Computed values

CuGaOS (P2<sub>1</sub>/c), vacant O site (Va<sub>O</sub>), in the growth regime where the defect forms most readily by r2SCAN with HSE06 band edges => formation energy with Fermi level at valence band top (charge 0) 2.00 eV, formation energy with Fermi level at valence band top (charge -1) 3.22 eV, formation energy with Fermi level at valence band top (charge -2) 4.80 eV
TaPtGa (F-43m), Al on Ga's site, in the growth that favours it most by r2SCAN with HSE06 band edges => formation energy with Fermi level at valence band top (charge 0) 0.07 eV
ordered AlAs<sub>0.5</sub>P<sub>0.5</sub> (P-4m2), antisite P on the As sublattice (P<sub>As</sub>), in the growth regime where the defect forms most readily by r2SCAN with HSE06 band edges => formation energy with Fermi level at valence band top (charge 0) -0.03 eV
C4H2Cl2N4O2 (C2/c), N vacancy, site 8f at 0.15 0.16 0.02, in equilibrium with the phases into which the crystal would decompose by r2SCAN+rVV10 with HSE06 band edges (remark: further charges may be stable) => formation energy with Fermi level at valence band top (charge +1) -0.53 eV, formation energy with Fermi level at valence band top (charge -1) 4.46 eV
ordered Ga<sub>0.875</sub>Al<sub>0.125</sub>P (F-43m), C-on-P substitution (C<sub>P</sub>), site 16e, (x, y, z) = (0.38, 0.38, 0.38), μ limit with the lowest defect E<sub>form</sub> by r2SCAN with HSE06 band edges => formation energy with Fermi level at valence band top (charge 0) 2.22 eV, formation energy with Fermi level at valence band top (charge -1) 2.29 eV
scheelite ZrGeO<sub>4</sub>, vacant Ge site (Va<sub>Ge</sub>), in the growth regime where the defect forms most readily by r2SCAN with HSE06 band edges => formation energy with Fermi level at valence band top (charge +2) 3.21 eV, formation energy with Fermi level at valence band top (charge +1) 4.60 eV, formation energy with Fermi level at valence band top (charge 0) 6.54 eV, formation energy with Fermi level at valence band top (charge -1) 8.58 eV, formation energy with Fermi level at valence band top (charge -2) 10.88 eV, formation energy with Fermi level at valence band top (charge -3) 13.54 eV
ScWN3 (R3c), Mg on Sc's site, in equilibrium with the phases into which the crystal would decompose by r2SCAN with HSE06 band edges => formation energy with Fermi level at valence band top (charge +3) -1.36 eV, formation energy with Fermi level at valence band top (charge +2) 0.40 eV, formation energy with Fermi level at valence band top (charge -1) 2.77 eV
stephanite (Ag<sub>5</sub>SbS<sub>4</sub>), H in an interstitial position (H<sub>i</sub>), in the growth regime where the defect forms most readily by r2SCAN with HSE06 band edges => formation energy with Fermi level at valence band top (charge +1) 0.19 eV, formation energy with Fermi level at valence band top (charge -1) 2.67 eV